First-principles data

We ran DFT-HSE06 on Ge-vacancy-assisted migration of Ge-site La in GeO2 (rutile, q = -5) (remark: this method missed its lab check) and found that its migration energy barrier in the [0 0 1] direction is 2.70 eV. We ran r2SCAN with HSE06 band edges on a W vacancy (VW) in Sr3W2O9 (strontium tungsten oxide) (C2/c, #15) (remark: further charges may be stable) and found that its emission FWHM at 300 K for hole capture in charge state -2 is 0.74 eV. We ran DFT-r2SCAN on the (100) surface of K2SrP4O12 (I-4) (ending in O over half a plane of O, P, 3 O, P and O, from the bulk band edges) and found that its CBM depth below vacuum is 3.0 eV. When the H interstitial (H_i) in ordered Hg0.5Cd0.5S (Pmn21, #31) is calculated with r2SCAN+rVV10 with HSE06 band edges, the trap level Et − Ev (+1/0) is 1.23 eV and the trap depth Ec − Et (+1/0) is 0.01 eV. We ran r2SCAN+rVV10 with HSE06 band edges on interstitial S in La2S3 (Pnma) (in the growth that favours it most) and found that its formation energy at the VBM for charge state +2 is 0.56 eV, its formation energy at the VBM for charge state 0 is 1.81 eV and its formation energy at the VBM for charge state -2 is 4.96 eV. We ran DFT-HSE06 on a Mn substitutional on Mg (MnMg) in LiMg2InSe4 (lithium magnesium indium selenide) (Pmn21, #31) and found that its trap level Et − Ev (+1/0) is 0.02 eV and its trap depth Ec − Et (+1/0) is 3.09 eV. When the (101) surface plane of witherite (BaCO3) (Pnma, #62) (2 O termination above BaC, from the bulk band edges) is calculated with DFT-r2SCAN, the IP is 5.3 eV. We ran DFT-HSE06 on an O vacancy (VO) in antiferroelectric ZrPbO3 (atomic position 4e: 0, 0, 0.3) (remark: further charges may be stable) and found that its trap level Et − Ev (+2/0) is 2.84 eV, its trap depth Ec − Et (+2/0) is 1.05 eV, its trap level Et − Ev (0/-2) is 3.59 eV and its trap depth Ec − Et (0/-2) is 0.29 eV. We ran DFT-r2SCAN on a dilute Ni solute in FePd2Se2 (Ibam) (remark: it replaces Fe) and found that its solution energy at the solubility limit is -0.15 eV, its volume change is -3.5 Å³ per solute atom and its magnetic moment of the solute atom is 0.2 Bohr magnetons. We ran DFT-r2SCAN on the (0001) surface plane of Co12P7 (cobalt phosphide) (P-6, #174) (Co6P4 termination above Co6P3 and, on the other side, Co6P3 termination above Co6P4) and found that its mean specific surface energy is 2.14 J/m2 and its mean tensile surface stress averaged over in-plane directions is 0.9 N/m. We ran DFT-r2SCAN on the (001) surface plane of intermetallic Y5Ni2Bi (I4/mcm, #140) (2 Y termination above YNi2) and found that its E_vac − EF is 2.9 eV. We ran DFT-r2SCAN on a pair made of a Zn vacancy and a Se vacancy (VZn–VSe) in zinc-blende ZnSe and found that its trap level Et − Ev (0/-2) is 1.64 eV. We ran DFT-HSE06 on Si vacancy in HfSiO4 (I41/amd) (remark: v_Si can rearrange into a lower defect) and found that its total magnetisation (charge state -1) is 1 Bohr magnetons. We ran DFT-r2SCAN on a pair made of the H interstitial and a Sr substitutional on Hf (H_i–Sr_Hf) in polar orthorhombic HfO2 (Pca21, #29) and found that its metastable trap level Et − Ev (0/-1) is 0.34 eV, its metastable trap level Et − Ev (-1/-2) is 4.87 eV and its metastable trap level Et − Ev (-2/-3) is 1.70 eV. We ran r2SCAN+rVV10 with HSE06 band edges on a Cd vacancy (VCd) in Cd3SeS2 (Fdd2, #43) (on the 16b lattice site at 0.01, 0.08, 0.5) (remark: further charges may be stable) and found that its trap level Et − Ev (+2/0) is 0.52 eV, its trap depth Ec − Et (+2/0) is 1.37 eV, its trap level Et − Ev (-1/-2) is 1.09 eV and its trap depth Ec − Et (-1/-2) is 0.80 eV. When a neutral In vacancy (VIn) in In2AlN3 (indium aluminum nitride) (Cmc21, #36) (in the indium-rich limit) is calculated with DFT-r2SCAN, the unrelaxed formation energy E_f is 6.85 eV and the change in net magnetisation is 3 Bohr magnetons. We ran DFT-HSE06 on S on O's site next to Zr on Si's site in alpha-quartz SiO2 (P3221) (remark: the host may rearrange around S_O–Zr_Si(+2); S_O(+2) may not be converged; the host may rearrange around S_O(+2)) and found that its E_bind for (S_O-Zr_Si)^{••} formed from S_O^{••} + Zr_Si^{×} (energy released on pairing) is 2.21 eV. When the (010) surface plane of ordered GeSe0.75S0.25 (Pmn21, #31) (Ge2SeS termination above Ge2Se2, from the bulk band edges) is calculated with DFT-r2SCAN, the CBM depth below vacuum is 3.6 eV. When B on Ge's site in Ge3Si13 (P1) (site 1a at 0 0 0, in the growth that favours it most) is calculated with r2SCAN with HSE06 band edges, the E_form (EF at midgap) is 0.69 eV. When a pair made of a Mo vacancy and a P substitutional on S (VMo–PS) in molybdenite (MoS2) (P63/mmc, #194) is calculated with DFT-HSE06 (remark: P_S–v_Mo(0) can rearrange into a lower defect; P_S–v_Mo can rearrange into a lower defect), the total magnetisation (charge state 0) is 1 Bohr magnetons. We ran DFT-r2SCAN on Ta and W on each other's sites in TaW7 (R-3m) (charge: 0) and found that its energy required to interchange two atoms on nearby lattice sites is -0.03 eV. When a pair made of the H interstitial and a B vacancy (H_i–V_B) in h-BN (P63/mmc, #194) is calculated with DFT-r2SCAN, the trap level Et − Ev (0/-1) is 1.14 eV and the trap level Et − Ev (-1/-2) is 3.22 eV. When the (100) surface of MgCr2Se4 (Fd-3m) (ending in half a plane of Mg over 2 Se, from the bulk band edges) is calculated with DFT-HSE06, the CBM depth below vacuum is 4.4 eV. We ran r2SCAN with HSE06 band edges on an I vacancy (VI) in laurionite-type PbOHI and found that its no. of unpaired e⁻ (charge +1) is 0.00, its no. of unpaired e⁻ (charge 0) is 1 and its no. of unpaired e⁻ (charge -1) is 0.00.